Calculated properties

We ran DFT-PBE on tetragonal NbZrSi2O8 in No. 119 (biaxial ε_∥ = -3%, (110) plane) (remark: doubtful) and found that its mean density of states in a window of roughly ±0.4 eV centred on E_F is 0.220 states/eV per atom.